Computed values

formula, case, functional, remark, thermodynamic transition level ε(+3/+1) relative to the valence band maximum of amorphous In3GaZn2O8 [eV]
V_O with added H near the a-HfO2/a-In3GaZn2O8 interface, 2.0 Å into the a-HfO2 from interface 1, hybrid DFT (HSE06), one site in one model; one charge is only metastable; the passivant doesn't stay bonded at the defect; its depth differs with its charge; this method missed its lab check, 2.80